Q: What does MS2 give for CuGaCl4 (Cmmm) (at 2 GPa) (remark: doubtful)?
A: The electron effective mass is 0.50 m_0.

Task: estimate the GFN1-xTB (tight binding) result for TiO2(B) (C2/m) (+1.2% uniaxial strain along [001]) (remark: doubtful).
Answer: electron effective mass 2.43 m_0
Experimentally, unstrained TiO2 (anatase, I41/amd) has an electron mass of 1 m_e (single crystal).